DFT results

T′-La2CuO4, Au_Cu, 1 of 5 replaced; r2SCAN; a 4.023 Å; unit-cell edge length c 12.59 Å; mean distance between the dopant and its 4 nearest neighbours 2.093 Å; ΔV/V (per-atom volumes) 1.305 %
Ga5N2As2Sb [R3m]; HSE06; computed VBM–CBM gap 0.00 eV
TiIrCoSi [F-43m], (110) surface, 10.4 Å film; PBEsol+DMFT (remark: not the ground state); computed VBM–CBM gap 0.00 eV
corundum-type V2O3 [R-3c], Fe substituting for V, 1 in 16; PBEsol (remark: doubtful); substitution energy E_sub 2.35 eV
Y3Ni2AuIn3 [P31m], Sc_Y, 1 of 9 replaced; SevenNet-l3i5 (machine-learned potential); substitution energy E_sub 0.29 eV
TiWCN [P3], substitutional vanadium impurity at the Ti site (site 3 of 3), 1 of 9 replaced; r²SCAN+rVV10; electronic DOS in a window of about ±0.4 eV centered on the Fermi energy 0.320 states/eV per atom
In2TeS [R3m]; r²SCAN+SOC; conduction-band effective mass 0.17 m₀
La8GeSe7 [I4/mmm], S substituting for Se (site 2 of 2), 1 in 14; HSE06; electronic DOS in a window of about ±0.4 eV centered on the Fermi energy 0.421 states/eV per atom
AcZn2PN4 [I-42m], neutral P_Zn, cell size N_atoms = 32; r2SCAN; total spin magnetic moment of the cell 1 μ_B; maximum site-projected spin moment 0.170 μ_B
BaCaMgZn [F-43m], neutral V_Zn, cell size N_atoms = 32; optB88-vdW; electronic DOS in a window of about ±0.4 eV centered on the Fermi energy 0.840 states/eV per atom
Pb3SnS4(10-10) surface [R-3m], 4.8 Å thick film; r2SCAN; CBM depth below vacuum 4.05 eV
Al6C3N2 [R-3m], Te_N, 1 of 8 replaced; PBEsol; substitution energy E_sub 5.76 eV
In4Sn [C2/m], Al_Sn, 1 of 6 replaced; PBEsol; electronic DOS in a window of about ±0.4 eV centered on the Fermi energy 0.452 states/eV per atom
PtCu2Al [I-4m2]; r²SCAN+SOC (remark: doubtful: it includes the strain energy of another functional's geometry); formation energy -0.50 eV per atom
NiAgCu2 [I4/mmm], neutral V_Cu, relative to the pure elements, supercell of 32 atoms; PBEsol; E_form 1.21 eV
HfTiZn2 [Fm-3m], Hg_Zn, 1 of 16 replaced; r2SCAN; electronic DOS in a window of about ±0.4 eV centered on the Fermi energy 0.571 states/eV per atom
BaPt2P [I4_1/amd]; SG4; electronic DOS in a window of about ±0.4 eV centered on the Fermi energy 0.383 states/eV per atom
Co3Cu [P-6m2], Pd_Cu, dopant: Pd, 12.5%; PBEsol; electronic DOS in a window of about ±0.4 eV centered on the Fermi energy 0.971 states/eV per atom; spin polarisation of the electronic states near the Fermi level -52.05 %; total spin magnetic moment of the cell 38.37 μ_B; maximum site-projected spin moment 1.692 μ_B
Ba8Bi5Se [I-4], neutral V_Ba (9-fold site), cell size N_atoms = 28; optB88-vdW; electronic DOS in a window of about ±0.4 eV centered on the Fermi energy 0.711 states/eV per atom
GaAl4As2Sb3 [Cm]; r2SCAN; a 21.98 Å; b-axis lattice constant 4.223 Å; unit-cell edge length c 5.948 Å
Cs2PdTe2 [Immm]; PBEsol; conduction-band effective mass 0.62 m₀
LaSF [P4/nmm], Br_F, dopant: Br, 25%; DD-r²SCANH; computed widest band gap in the vicinity of the Fermi level 2.862 eV; computed energy gap between occupied and unoccupied states 2.862 eV [lab value: undoped LaSF (tetragonal, PbFCl type, P4/nmm): optical gap = 3.0 eV (diffuse reflectance)]
NbGe(001) surface [P2_13], 7.6 Å thick film; OFR2; electronic DOS in a window of about ±0.2 eV centered on the Fermi energy 0.609 states/eV per atom
La2RuIr3(10-10) surface [P6_3/mmc], 14.1 Å thick film; r2SCAN; vacuum work function 2.72 eV